{"formula": "La3Lu4Th4", "sg": "I4/mmm", "xc": "r²SCAN", "mean atomic volume [Å3/atom]": 32}
{"formula": "BaGe2S5", "sg": "Cm", "xc": "r2SCAN+rVV10", "calculated band gap volume deformation potential [eV]": 2.35, "hydrostatic pressure coefficient of E_g [meV per GPa]": -73.8, "calculated volume deformation potential of the minimum direct band gap [eV]": 1.61}
{"formula": "TiMnAs", "sg": "P-62m", "xc": "r²SCAN", "density ρ [g/cm³]": 6.70, "energy above the convex hull of competing phases [meV atom⁻¹]": 25, "energy of cohesion [eV atom⁻¹]": 4.33, "total DOS at the Fermi energy [per eV per atom]": 0.52}
{"formula": "CsPd3Bi4Sb", "sg": "P6mm", "case": "no spin", "xc": "r²SCAN", "density ρ [g/cm³]": 8.47, "energy of cohesion [eV atom⁻¹]": 3.06, "total DOS at the Fermi energy [per eV per atom]": 0.243}